Computed values

PBEsol gives Ti<sub>2</sub>Si<sub>3</sub>C<sub>5</sub> (space group P3m1) (uniaxially strained by +0.5% along [0001]) a mean ε<sub>trans</sub> of -0.118 %.
PBE predicts that TiZnGa<sub>2</sub> (space group P4/mmm) (uniaxially strained by +0.5% along [001]) has a mean ε<sub>trans</sub> of -0.113 %.
LDA gives Sn<sub>2</sub>GeTe<sub>3</sub> (space group P-3m1) (uniaxially strained by +1.2% along [1-100]) a mean ε<sub>trans</sub> of -0.418 %.
PBEsol gives GaAlN<sub>2</sub> (space group R3m) (uniaxially strained by +0.75% along [11-20]) a mean ε<sub>trans</sub> of -0.189 %.
PBEsol gives MoSi<sub>4</sub>C<sub>5</sub> (space group P3m1) (uniaxially strained by +1.5% along [0001]) a mean ε<sub>trans</sub> of -0.229 %.
PBE+D3(BJ) predicts that tungsten disulfide (WS<sub>2</sub>) (space group P6<sub>3</sub>/mmc) (uniaxially strained by +4.5% along [1-100]) has a mean ε<sub>trans</sub> of -0.720 %.
PBE predicts that GaAlP<sub>2</sub> (space group P3m1) (uniaxially strained by +0.75% along [11-20]) has a mean ε<sub>trans</sub> of -0.170 %.
r2SCAN gives Sr2ZrTiO6 (space group I4/m) (+1% uniaxial strain along [001]) a mean ε<sub>trans</sub> of -0.287 %.
PBEsol gives PbSiGe<sub>2</sub> (space group P-4m2) (uniaxially strained by +1% along [110]) a mean ε<sub>trans</sub> of -0.320 %.
PBE predicts that CaFCl (space group P6<sub>3</sub>/mmc) (uniaxially strained by +0.75% along [1-100]) has a mean ε<sub>trans</sub> of -0.302 %.
rVV10 gives WMoSTe<sub>3</sub> (space group P3m1) (uniaxially strained by +2% along [1-100]) a mean ε<sub>trans</sub> of -0.397 %.
PBE gives NaH<sub>6</sub>TeO<sub>6</sub>F (space group R3) (uniaxially strained by -1.6% along [0001]) a mean ε<sub>trans</sub> of 0.595 %.
PBEsol gives HfWCSi (space group R3m) (uniaxially strained by +1% along [1-100]) a mean ε<sub>trans</sub> of -0.330 %.
PBE gives Sn<sub>2</sub>CSi (space group P3m1) (uniaxially strained by +2.4% along [0001]) a mean ε<sub>trans</sub> of -0.554 %.
PBE gives Y2CoGa8 (space group P4/mmm) (+2% uniaxial strain along [001]) a mean ε<sub>trans</sub> of -0.445 %.
PBEsol predicts that wurtzite gallium nitride (uniaxially strained by +2.4% along [1-100]) has a mean ε<sub>trans</sub> of -0.560 %.
PBEsol predicts that C40 NbSi2 (space group P6422) (+3% uniaxial strain along [1-100]) has a mean ε<sub>trans</sub> of -0.447 %.
PBEsol gives WMo<sub>5</sub> (space group P4/mmm) (uniaxially strained by -2.4% along [001]) a mean ε<sub>trans</sub> of 0.634 %.
PBEsol gives ScInN<sub>2</sub> (space group R-3m) (uniaxially strained by -1.5% along [0001]) a mean ε<sub>trans</sub> of 0.321 %.
PBE predicts that CaMgCuS<sub>3</sub> (space group P-6) (uniaxially strained by +2% along [0001]) has a mean ε<sub>trans</sub> of -0.297 %.
PBEsol gives Y<sub>2</sub>Sc<sub>3</sub>N<sub>5</sub> (space group R-3m) (uniaxially strained by -3% along [0001]) a mean ε<sub>trans</sub> of 0.663 %.
PBE gives KNbS<sub>3</sub> (space group R3m) (uniaxially strained by +0.75% along [0001]) a mean ε<sub>trans</sub> of -0.164 %.
PBEsol predicts that MnCoSeTe (space group P3m1) (uniaxially strained by +0.5% along [0001]) has a mean ε<sub>trans</sub> of -0.214 %.
PBE gives Li<sub>2</sub>TaNbO<sub>6</sub> (space group R-3) (uniaxially strained by +4.5% along [0001]) a mean ε<sub>trans</sub> of -1.330 %.